DFT results

Within RPBE at r2SCAN's lattice, B on Mg's site next to Sc on Mg's site in MgO (space group Fm-3m) (charge +2, Cs symmetry, local vibrational mode: the 3rd highest of 4, mostly of atoms other than the defect's B) (remark: its lab check passed, but had no case like this) is found to have a harmonic wavenumber ν̃ of 839 cm⁻¹. Within RPBE, a single O vacancy in the near-interface region of an amorphous SiO2/(-201)-oriented β-Ga2O3 structure (5.1 Å into the amorphous SiO2 from interface 1, total charge 0, reaction: Si-Si + H2O → Si-OH + H-Si) (remark: one path at one site in one model; an end point may not be fully relaxed; not checked against measurements) is found to have an energy of the reaction-path starting point relative to the neutral site and H2O at infinite separation of 0.92 eV and a relative energy of the transition state (zero: separated neutral site and H2O gas molecule) of 1.83 eV. Within r2SCAN molecular dynamics, the recoil ejection of Ga from the surface of bare GaN(10-10) surface (PKA: Ga, 3 Ga-N bonds to the surface, depth 0.26 Å below the highest atom, recoil energy 10.73 eV at polar angle 25° from the outward normal, random unblocked azimuth, 0.99 nm² cell, 0 K, single MD trajectory) is found to have a peak magnitude of the restoring force acting on the Ga recoil of 4.07 eV/Å, an upward shift of the gallium atom where the force is largest of 0.72 Å, a θ_exit (from the surface normal, as the Ga comes clear) of 33 deg, a parallel kinetic energy E∥ of Ga on clearing the surface of 0.50 eV, a slab KE as Ga clears the surface of 0.56 eV and a maximum slab-atom displacement d_max as the Ga clears the surface of 0.57 Å. The band of the antisymmetric C-H stretch of CH3 bonded to N (the lower in wavenumber of 2 such; 7 modes per cell) at the reacting site before the step O-Mo(NMe2)3* → O-MoH(NMe2)2* + MeN=CH2 (earlier: Mo(NMe2)4 binds at O-H and loses NMe2 as HNMe2) on hydroxylated α-cristobalite SiO2(101) (single silanols, 4.9 OH/nm²) (supercell cross-section 1.6 nm²) was studied in DFT (PBEsol) (remark: such values missed their lab check in r2SCAN+rVV10), where its ω_harm (intensity-weighted mean) equals 2951 cm⁻¹. Within PBEsol ΔSCF on r2SCAN+rVV10 geometries, a C atom (in C8H20N2Si; bonded to 2 H, N and C; C-N 1.50 Å, C-C 1.52 Å; one of 2 alike) of reacted SiH2(NEt2)2 (split into C8H20N2Si (on O and Ru) and 2 × H (on Ru)) on Ru(0001)-(2×2) with 0.25 ML of O in hcp sites (0.57 nm⁻² coverage) (remark: not checked against measurements; other products may be lower) is found to have a core-level C 1s binding-energy shift (relative to C bonded to 2 H, N and C in gaseous SiH2(NEt2)2, after adding the adsorbate-free surface's work function) of -0.51 eV. Within r2SCAN molecular dynamics, the recoil ejection of SiCl(NH2) from the surface of rearranged form of amorphous Si3N4 with NH2 and NH, then modified (added HCl: 3.4 per nm²) (kick along the outward normal to the group SiCl(NH2) as a whole, which has 2 Si-N bonds to the surface and whose Si lies 1.89 Å below the highest atom, 1.16 nm² cell at 0 K, one trajectory after a recoil of 17.62 eV) (remark: a learned potential made the glass) is found to have a max. displacement in the slab as the SiCl(NH2) group gets clear of 2.16 Å. Within r2SCAN with half a core hole, an O atom (neighbours Ga at 1.83 Å (which has 4 O), Zn at 1.94 Å (4 O), In at 2.11 Å (5 O); 3.02 Å from the defect) at an O vacancy (charge +2; the missing O was bonded to 1 In, 2 Ga and 1 Zn; nearest metals Ga at 2.1 Å, Ga at 2.3 Å, In at 2.7 Å, Ga at 3.0 Å and Zn at 3.0 Å) in amorphous oxide with a metal composition of In:Ga:Zn = 2:1:1 (broadening = 1 eV, energy calibrated to expt. ZnO peak) (remark: such values missed their lab check; a learned potential made the glass; includes a lasting rearrangement of the glass) is found to have an onset energy of the oxygen K-edge NEXAFS spectrum at the 0.25 Mb level of 531.63 eV, a normalized first moment of the O K-edge XAS spectrum over 528–548 eV of 538.73 eV, an O K-edge XAS peak position (1st of 4 peaks) of 534.1 eV, a position of the 2nd of 4 oxygen K-edge absorption peaks of 535.8 eV, an energy of the 3rd of 4 peaks in the O K-edge XAS spectrum of 538.6 eV and an energy position of peak 4 of 4 in the O K-edge X-ray absorption near-edge structure of 546.2 eV. A Ca atom occupying a Hf lattice site paired with Li in an interstitial position in monoclinic hafnium oxide (charge 0, spin 1/2, about C1 symmetry, nucleus: Hf with 7 O at 2.05 to 2.20 Å, 3.52 Å from the atom with the most spin) was studied in DD-PBE0 on HSE06 geometries (remark: this charge is never the stable one; the isotropic part lacks core polarization), where its A_iso(¹⁷⁷Hf) equals -8.83 MHz and its ¹⁷⁷Hf dipolar HFC A_dip (A∥ = A_iso + 2A_dip) equals 0.45 MHz. Within TASK on r2SCAN geometries, GaAlAs2 (P-4m2) containing 1.4×10²¹ Mg atoms/cm³ in place of 12.5% of the Ga atoms (ordered alloy, periodic dopants in charge state q = 0, undoped lattice parameters from r2SCAN, w/o SOC) (remark: not checked against measurements) is found to have an εv − εF of 0.255 eV and a conduction band minimum relative to the Fermi level of 2.399 eV. the gas-phase reaction Ti(OMe)3(OtBu) → Ti(OMe)3 + OtBu was studied in a collision-limit estimate on ωB97M-V//PBE0-D3(BJ) (remark: not checked against measurements; unsure, as CCSD(T) disagrees), where its upper limit of log10 k∞ (k∞ in s⁻¹) at 200 °C equals -22.5, its upper limit of log10 k∞ (k∞ in s⁻¹) at 300 °C equals -15.0 and its upper limit of log10 k∞ (k∞ in s⁻¹) at 400 °C equals -9.7. Si-Si bond cleavage in Si(OH)3-SiH2PH2 by HF2⁻ in aqueous solution (P-doped Si cluster model) (3 additional explicit water molecules, 1 M etchant, associative mechanism) was studied in PBE0-D3(BJ)/SMD//B3LYP-D4 (remark: this method missed its lab check), where its free energy of the pre-reaction complex with respect to the isolated reactants at 25 °C equals 7.7 kJ/mol, its ΔG at 25 °C from the separated reactants to the first transition state (Si–F bond formation with hydrogen transfer) equals 51.6 kJ/mol, its ΔG for forming the first intermediate, an adduct, from the separate reactants at 25 °C equals 38.1 kJ/mol, its relative Gibbs energy of TS2 (Si-Si cleavage, 25 °C, separated reactants = 0) equals 58.3 kJ/mol, its ΔG of the second intermediate vs. separated reactants (bond broken, new group bound to the center, 25 °C) equals 27.4 kJ/mol and its free energy of the product complex with respect to the isolated reactants at 25 °C equals -93.9 kJ/mol. Within rev-vdW-DF2, CCHCHCHCHC* → CCHCHCHCC* + H* on Ir(100) (remark: not checked against measurements) is found to have a ΔEr (each adsorbed species calculated separately) of -0.34 eV. An O atom (bonded to 2 Ga and 1 Zn; 3.35 Å from the defect) at an O vacancy (charge 0; the missing O was bonded to 2 In and 1 Ga; nearest metals In at 1.3 Å, In at 1.8 Å, Ga at 2.9 Å, Zn at 3.3 Å and Zn at 3.5 Å) in amorphous In-Ga-Zn oxide (In:Ga:Zn = 1:3:2) was studied in HSE06 on r2SCAN geometries (remark: such values missed their lab check; a learned potential made the glass), where its ¹⁷O quadrupole coupling C_Q (eQV_zz/h) equals 5.22 MHz. Within rev-vdW-DF2, a bilayer of α-In2Se3-type In2S3 (fourfold side down) on α-In2Se3-type In2S3 (fourfold side up) sliding from AcBbA BcCaB to AcBbA CaAbC stacking (+2% in-plane biaxial strain, sites labeled bottom to top, uppercase for anions and lowercase for cations) (remark: not checked against measurements; a layer's own planes slip at some shifts, so it may keep its form only by symmetry) is found to have a lattice constant set equal to that of the correspondingly strained monolayer of 3.968 Å, a Δ(V_vac,top − V_vac,bottom) of -59.2 mV, a switchable 2D sheet polarization (half the size of the change in dipole per area normal to the plane) of 0.262 pC/m and a maximum shear stress along the interlayer sliding path of 378 MPa. An O atom occupying a N lattice site in wurtzite aluminum nitride (space group P6_3mc, no. 186) (total spin moment of 0 μB in the +1 charge state and 1 μB in the 0 charge state) was studied in hybrid DFT (HSE06) (remark: one charge is never the lowest (negative U); such energies were too low in their lab check), where its vertical excitation energy from the defect level to the CBM, initial charge state 0 equals 1.85 eV and its Eem^vert (h⁺ capture, initial q = 0) equals 3.74 eV. An O vacancy holding one H (charge 0; as H on metal; the missing O was bonded to 1 In, 1 Ga and 2 Zn; nearest metals Ga at 2.0 Å, In at 2.1 Å, Zn at 2.1 Å, Ga at 2.9 Å and Zn at 3.3 Å) in InGaZnO4 (amorphous, quench rate = 3 K/ps) was studied in HSE06 on r2SCAN geometries (remark: not checked against measurements; a learned potential made the glass; this form is never the stable one in HSE06), where its In, Ga and H hyperfine-induced ESR width (SD of the full spectrum about its centre) equals 87.9 mT, its rms EPR linewidth ΔB_rms (whole pattern, In, Ga and H hyperfine structure, top-contributing nucleus left out) equals 48.6 mT and its spin participation number divided by the number of atoms in the cell (N ≈ 170) equals 0.043.